Task: estimate the r2SCAN result for tetragonal Fe2RuGa in P4/mmm.
Answer: worst-axis ρ0λ 15.1 ×10⁻¹⁶ Ω m² and degree of transport spin polarisation 34 %

Task: estimate the r²SCAN with spin–orbit coupling result for monoclinic KYI4 in C2/m.
Answer: valence-band spin splitting 0.00 meV, valence-band spin-splitting strength αv 0.00 eV Å, spin splitting of the conduction band 0.00 meV and spin-splitting coefficient α for conduction electrons 0.00 eV Å

Task: estimate the r2SCAN result for orthorhombic La3CuO6 in Cmc21.
Answer: ⟨q_Bader⟩(La) 2.14 e, ⟨q_Bader⟩(Cu) 1.26 e and ⟨q_Bader⟩(O) -1.28 e

Task: estimate the r²SCAN+U result for Rb2KMoF6 in Fm-3m.
Answer: average electron effective mass 0.53 m₀

Q: What does r2SCAN give for Co4Ni3Pd in C2/m?
A: The shear modulus is 77.4 GPa, the Young's modulus (Y) is 207 GPa, the negative ratio of transverse to axial strain is 0.34, the crystallographic density Dx is 9.54 g/cc, the modulus of hydrostatic compression is 211 GPa and the A^U is 2.9.

Q: What does r2SCAN give for SrYPt2 in P4/mmm?
A: The Vzz at the Sr nucleus is -3.36 ×10²¹ V/m², the ηQ(Sr) is 0.00, the magnitude of the Sr quadrupole coupling constant is 24.8 MHz, the highest ν_NQR(Sr) is 4.13 MHz, the Vzz at the Y nucleus is 3.94 ×10²¹ V/m² and the ηQ(Y) is 0.00.

Q: What does r2SCAN give for rhombohedral Nb3V3Rh2 in R32?
A: The 4d orbital population per Nb atom (occupied states) is 4.3, the normalized first moment of the occupied Nb 4d projected density of states about EF is -2.40 eV, the 3d orbital population per V atom (occupied states) is 3.8, the normalized first moment of the occupied V 3d projected density of states about EF is -1.74 eV, the 4d orbital population per Rh atom (occupied states) is 8.1 and the normalized first moment of the occupied Rh 4d projected density of states about EF is -3.49 eV.

Q: What does r2SCAN give for tetragonal Mn3CoIr12 in P4/mmm?
A: The magnetic moment is 0.00 μ_B/atom.